Simulation summary

ordered Cd0.6Zn0.4Se0.2Te0.8 [F222, No. 22], Sb substituting for Te (next to 2 Cd and 2 Zn), 1 out of 12
functional: AM05
remark: doubtful: it includes the strain energy of another functional's geometry
substitutional energy: 1.57 eV

SnFeAg2Se4 [Pmn2_1, No. 31], Sb substituting for Sn, 1 out of 4
functional: r2SCAN
substitutional energy: 1.08 eV

Ga2Zr5Sb [Fmmm, No. 69], Sn substituting for Sb, 1 out of 4
functional: HSE06
substitutional energy: 0.84 eV

chalcopyrite copper aluminium diselenide, Ru substituting for Al, 1 out of 10
functional: r2SCAN
substitutional energy: 3.40 eV